Calculated properties

Q: What does DFT-r2SCAN give for CuBS2 (R3c)?
A: The formation energy is -0.3 eV per atom.

Task: estimate the r2SCAN+rVV10 result for Li3SrNiBi5 (P21/m).
Answer: formation energy -0.4 eV per atom